amorphous Ga2O3, Ga atom (neighbours O at 1.89, 1.92, 1.98, 2.00 and 2.01 Å; nearest metal Ga at 2.93 Å; 3.21 Å from the defect) at interstitial H (charge +1; as a hydroxyl; nearest metals Ga at 2.4 Å, Ga at 2.5 Å, Ga at 2.6 Å, Ga at 2.7 Å and Ga at 3.2 Å) / LAK ΔSCF on r²SCAN geometries (remark: not checked against measurements; a learned potential made the glass; without the cell's charged background, about 0.2 eV higher per unit of positive charge) / ΔBE(Ga 2p) relative to the Ga mean in the defect-free film 0.22 eV
free-standing rutile (P42/mnm) SnO2(101) slab with 7 cation layers, bare surfaces / one-shot HSE06 on r²SCAN+rVV10 orbitals and geometries (remark: not checked against measurements; a one-shot gap may be too wide; the k-mesh can miss a band edge) / electron affinity measured from the bulk EC to the mean of the two surface vacuum levels 5.80 eV
reaction chain-C6* → 2 CCC* on Si-terminated PtSi(011) (axes b < a < c), chain-C6: a chain of bare carbon atoms / harmonic transition-state theory on r²SCAN+rVV10//rev-vdW-DF2 (remark: the same calculation in rev-vdW-DF2 missed its lab check on barriers; the surface itself rearranges) / base-10 logarithm of the per-site reverse rate constant in s⁻¹ at 300 °C and unit coverages 5.1
the reaction CH3C(CH)(CH2)NH2* → CH3C(C)(CH2)NH2* + H* on Mo/N-terminated β-Mo2N(001) / r²SCAN+rVV10//rev-vdW-DF2 (remark: the same calculation in rev-vdW-DF2 missed its lab check) / activation energy from the adsorbed reactant 0.34 eV
clean (110) surface of molybdenum, inhibitor layer of ethanethiol (bound by EtSH → C2H5S* + ½ H2), simulation cell cross-section 1.54 nm² / RPBE//r²SCAN+rVV10 (remark: r2SCAN+rVV10 missed its lab check on layers' densities and losses) / coverage-dependent reaction energy per added molecule (5.2 to 5.9 molecules per nm²) -0.59 eV / coverage-dependent reaction energy per added molecule (5.9 to 6.5 molecules per nm²) 1.13 eV
β-Si3N4(0001) with 6.0 NH2/nm² and 6.0 NH/nm², band of the umbrella of CH3 bonded to N (3 modes per cell) at the reacting site after the step N-H* + Hf(NEtMe)4 → N-Hf(NEtMe)3* + HNEtMe, supercell cross-section 1.5 nm² / PBEsol (remark: not checked against measurements; the product may have lower forms) / IR intensity per cell from the dynamic dipole normal to the surface 0.5 km/mol
the aqueous equilibrium [In(H2O)6]³⁺ + C6H5O⁻ ⇌ [In(C6H5O)(H2O)5]²⁺ + H2O, ligand, in any protonation state: phenolate / ωB97M-V/SMD//B3LYP-D4 with no outer waters (remark: this method missed its lab check; the method's mean absolute error on like measurements is 8.1 log units) / log10 of the complex formation constant at 25 °C 15.3 / standard reaction Gibbs energy at 25 °C -87.2 kJ/mol
wurtzite Ga0.75Sc0.25N with charge-compensating vacancies on 4.17% of cation sites and 4.17% of N sites, fully relaxed Ga34Sc12N46 supercell, one special quasi-random structure / LDA (remark: the same calculation in r2SCAN+rVV10 missed its lab check) / in-plane optical dielectric constant (perpendicular to c) 6.26 / high-frequency dielectric constant parallel to the c axis 6.31